{"formula": "Sr3CoZnO6", "sg": "R-3c", "xc": "r²SCAN", "remark": "doubtful: the run may have ended in a false, metastable or unconverged electronic or spin state", "density of states within about 0.4 eV of the Fermi level [states/eV per atom]": 0.263, "spin polarisation near the Fermi level [%]": -96.47}
{"formula": "Ta2Ru3Pd3", "sg": "Pmmm", "case": "substitutional In impurity at the Pd site (next to 2 Pd, 6 Ru and 4 Ta), 1-in-12 replacement", "xc": "DFT-LDA", "density of states within about 0.4 eV of the Fermi level [states/eV per atom]": 0.706}
{"formula": "MnHfAs2", "sg": "P-3m1", "xc": "r2SCAN+rVV10", "density of states within about 0.4 eV of the Fermi level [states/eV per atom]": 0.328, "spin polarisation near the Fermi level [%]": 2.42, "largest spin moment on one atom [μB]": 4.123}
{"formula": "Ta3Mo5", "sg": "I4mm", "case": "neutral Mo-on-Ta antisite defect (next to 10 Mo and 4 Ta), supercell size: 32 atoms", "xc": "GGA-PBEsol", "density of states within about 0.4 eV of the Fermi level [states/eV per atom]": 0.508}
{"formula": "Co5Ga6", "sg": "C2/m", "case": "neutral Ga vacancy (12-fold site), 33-atom cell", "xc": "HSE12s", "density of states within about 0.4 eV of the Fermi level [states/eV per atom]": 0.280}
{"formula": "ordered Ge0.75Si0.25", "sg": "R-3", "xc": "GFN1-xTB (tight binding)", "density of states within about 0.4 eV of the Fermi level [states/eV per atom]": 0.232}
{"formula": "Zr4Ni7Ge6", "sg": "Im-3m", "xc": "HISS", "density of states within about 0.4 eV of the Fermi level [states/eV per atom]": 0.588}
{"formula": "Mg7In2Ga2", "sg": "C2/m", "xc": "rMS-RPBEl", "density of states within about 0.4 eV of the Fermi level [states/eV per atom]": 0.348}
{"formula": "HfTaSe3Te", "sg": "P3m1", "case": "substitutional I impurity at the Te site, 1-in-4 replacement", "xc": "r2SCAN+D3(BJ)", "density of states within about 0.4 eV of the Fermi level [states/eV per atom]": 0.325}
{"formula": "Hf3Ti4N7", "sg": "R-3m", "case": "substitutional H impurity at the N site (site 4 of 4), H doping level: 14.3%", "xc": "r2SCAN-L", "density of states within about 0.4 eV of the Fermi level [states/eV per atom]": 0.405}
{"formula": "TiMo3S7Se", "sg": "Pm", "case": "Cl substituting for S (site 6 of 7), 1 in 28", "xc": "vdW-DF2", "density of states within about 0.4 eV of the Fermi level [states/eV per atom]": 0.316}
{"formula": "VPt2Pd", "sg": "P4/mmm", "case": "neutral N interstitial, 32-atom cell", "xc": "HSE", "density of states within about 0.4 eV of the Fermi level [states/eV per atom]": 0.455, "spin polarisation near the Fermi level [%]": 23.31, "net spin moment of the cell [μB]": 13.74, "largest spin moment on one atom [μB]": 1.889}
{"formula": "LaPd4ZnAl2", "sg": "R-3m", "case": "In substituting for Zn, 1 in 4", "xc": "BLYP", "density of states within about 0.4 eV of the Fermi level [states/eV per atom]": 0.466}
{"formula": "BaPdN", "sg": "P42/mmc", "xc": "DFT-LDA", "density of states within about 0.4 eV of the Fermi level [states/eV per atom]": 0.433}
{"formula": "Zr4CuAs", "sg": "P4/mcc", "xc": "N12", "density of states within about 0.4 eV of the Fermi level [states/eV per atom]": 0.947}
{"formula": "Hf2CN", "sg": "R3m", "case": "neutral missing Hf atom (next to 3 C and 1 N), supercell size: 28 atoms", "xc": "r2SCAN+D3(BJ)-ATM", "density of states within about 0.4 eV of the Fermi level [states/eV per atom]": 0.220}
{"formula": "V6Cr5Al", "sg": "C2/m", "xc": "r2SCAN+rVV10", "density of states within about 0.4 eV of the Fermi level [states/eV per atom]": 0.881}
{"formula": "TiNi2Cu", "sg": "Pmmn", "case": "substitutional Mg impurity at the Ti site, 1-in-8 replacement", "xc": "r2SCAN+SOC", "density of states within about 0.4 eV of the Fermi level [states/eV per atom]": 0.553}
{"formula": "Fe5Si3", "sg": "P63/mcm", "case": "Ir substituting for Fe (8-fold site), 1 in 20", "xc": "GGA-PBEsol", "density of states within about 0.4 eV of the Fermi level [states/eV per atom]": 0.849, "spin polarisation near the Fermi level [%]": -35.27, "net spin moment of the cell [μB]": 28.23, "largest spin moment on one atom [μB]": 1.800}
{"formula": "ScHfIr2", "sg": "P4/mmm", "xc": "r2SCAN-L", "remark": "doubtful", "density of states within about 0.4 eV of the Fermi level [states/eV per atom]": 0.510}
{"formula": "GaGe2Sb", "sg": "I-42d", "case": "neutral missing Sb atom, supercell size: 32 atoms", "xc": "WC", "density of states within about 0.4 eV of the Fermi level [states/eV per atom]": 0.199}
{"formula": "FeAl6", "sg": "Cmcm", "case": "substitutional Sc impurity at the Al site (site 2 of 3), 1-in-24 replacement", "xc": "GGA-PBEsol", "density of states within about 0.4 eV of the Fermi level [states/eV per atom]": 0.351}
{"formula": "ordered Mg2IrGe0.5Si0.5", "sg": "P-6m2", "case": "substitutional Sb impurity at the Ge site, 1-in-4 replacement", "xc": "r2SCAN+SOC", "density of states within about 0.4 eV of the Fermi level [states/eV per atom]": 0.249}
{"formula": "TiMo3", "sg": "Cmmm", "case": "neutral Ti-on-Mo antisite (next to 6 Mo and 2 Ti), 36-atom cell", "xc": "r2SCAN+rVV10", "remark": "doubtful: the average over energy may be far from the value at the Fermi level itself, and can even change the other way", "density of states within about 0.4 eV of the Fermi level [states/eV per atom]": 0.842}
{"formula": "Cu3AsS4", "sg": "P-43m", "case": "substitutional vanadium impurity at the As site, 1-in-4 replacement", "xc": "TM", "remark": "doubtful: the average over energy may be far from the value at the Fermi level itself, and can even change the other way", "density of states within about 0.4 eV of the Fermi level [states/eV per atom]": 0.373}
{"formula": "MgHf2Zr", "sg": "P4mm", "case": "substitutional In impurity at the Mg site, 1-in-9 replacement", "xc": "BLYP", "density of states within about 0.4 eV of the Fermi level [states/eV per atom]": 0.944}
{"formula": "La6YAl", "sg": "P4/mmm", "xc": "GGA-PBEsol", "density of states within about 0.4 eV of the Fermi level [states/eV per atom]": 1.285}
{"formula": "W6PtAl", "sg": "Pm-3", "xc": "vdW-DF", "density of states within about 0.4 eV of the Fermi level [states/eV per atom]": 0.517}
{"formula": "Mg4IrPtAl2", "sg": "P-6m2", "case": "substitutional Zn impurity at the Pt site, 1-in-4 replacement", "xc": "r²SCAN", "remark": "doubtful", "density of states within about 0.4 eV of the Fermi level [states/eV per atom]": 0.323}
{"formula": "Cu12AlAg3", "sg": "Immm", "xc": "r²SCAN", "remark": "doubtful: the k-mesh, or the interpolation on it, may be too coarse", "density of states within about 0.4 eV of the Fermi level [states/eV per atom]": 0.288, "energy of mixing from Cu3Al and Cu3Ag in the Immm structure [meV/atom]": -0.372}
{"formula": "Pt4Cu3Al3", "sg": "P1", "xc": "r2SCAN+SOC", "density of states within about 0.4 eV of the Fermi level [states/eV per atom]": 0.389}
{"formula": "Ga3N2As", "sg": "P3m1", "case": "neutral missing N atom (site 3 of 4), supercell size: 36 atoms", "xc": "r²SCAN", "density of states within about 0.4 eV of the Fermi level [states/eV per atom]": 0.137}